HSE06 hybrid DFT gives Fe incorporated on the Si site (FeSi) in amorphous Si4N2O5 (mean over sites) (remark: this method failed its lab check in oxides; a learned potential made the glass; HSE06 spreads holes too much in silica) a transition level above valence band (0/-1) of 0.97 eV, a transition level below conduction band (0/-1) of 4.48 eV, a transition level above valence band (-1/-2) of 4.33 eV and a transition level below conduction band (-1/-2) of 1.12 eV. r²SCAN+rVV10 predicts that amorphous In21.8Hf11.1Sn4.1O63 (remark: a learned potential made the glass; this method failed its lab check; its conductivities tend to be low) has a Allen-Feldman thermal conductivity (100 K) of 0.430 W/(m K), a Allen-Feldman thermal conductivity (150 K) of 0.573 W/(m K), a Allen-Feldman thermal conductivity (200 K) of 0.676 W/(m K), a Allen-Feldman thermal conductivity (250 K) of 0.748 W/(m K), a Allen-Feldman thermal conductivity (400 K) of 0.859 W/(m K) and a Allen-Feldman thermal conductivity (500 K) of 0.893 W/(m K).